Q: What does MGGAC give for RbTlS (R3m)?
A: The calculated band gap is 2.15 eV.

Task: estimate the OFR2 result for SrLa2AlO (P4/mmm).
Answer: volume 25.4 Å³/atom